{"compound": "In-substituted wurtzite AlN (4.17% cation-site substitution)", "system": "0 GPa, Al₄₆In₂N₄₈ quasirandom supercell, single configuration", "method": "HSE", "open-circuit LA velocity along c, vL^D [km s⁻¹]": 10.71}